Simulation summary

According to HSE06+D3, chalcopyrite copper gallium sulfide has a magnetic moment of 0.00 μ_B/atom.